Computed values

Within BLYP, Br2 Cl1 Cs1 Ge1(010) surface (#8) (t_film = 4.0 Å) is found to have an electron affinity of 2.25 eV.
Si substituting for Ga (next to 3 As and 1 P) in In6Ga2PAs7 (Pm) (1 in 4) was studied in MACE-MPA-0 (machine-learned potential), where its substitution energy equals 1.02 eV.
Within DFT (PBE), Cu3 Ni1 (#221) (remark: doubtful) is found to have a mean Fermi velocity of 4.592 10⁵ m/s.
Ge1 Ru2 Zn1 (#123) was studied in SevenNet-l3i5 (machine-learned potential), where its formation energy equals -0.10 eV per atom.
Within DFT (PBE), Al4 Cu1 Ru1 (#97) is found to have a volume of 15.5 Å³ per atom.
A 2D sheet of Mo1 S1 Se3 Sn1 (#8) (2-layer) was studied in DFT (LDA) (remark: doubtful), where its density of states within about 0.2 eV of the Fermi level equals 0.392 states/eV per atom.
A 2D sheet of Mo1 Te4 Ti1 was studied in hybrid DFT (HSE06), where its calculated band gap equals 0.00 eV.
Pt1 Sn4(110) surface (#68) (t_film = 5.6 Å) was studied in DFT (PBE), where its density of states within about 0.2 eV of the Fermi level equals 0.400 states/eV per atom.